DFT results

Ba2AuCu (space group R3m), -1.2% uniaxial strain along [1-100]
functional: DFT (PBEsol)
lowest q = 0 optical phonon frequency ν_opt (minus sign if imaginary): 47.60 cm-1

Sn4SiGe3 (space group Cm)
functional: DFT (PBEsol)
lowest q = 0 optical phonon frequency ν_opt (minus sign if imaginary): 36.33 cm-1

SrPt3P (space group P4mm)
functional: DFT (PBEsol)
lowest q = 0 optical phonon frequency ν_opt (minus sign if imaginary): 82.49 cm-1
phonon contribution to the basal-plane electrical resistivity at 300 K: 44.85 μΩ-cm
phonon-induced electrical resistivity in the c direction at 300 K: 22.45 μΩ-cm
e-ph coupling constant: 0.906
electronic mean free path ℓ at 300 K: 5.008 nm

Ge3As4 (space group P-43m)
functional: DFT (PBEsol)
lowest q = 0 optical phonon frequency ν_opt (minus sign if imaginary): 68.63 cm-1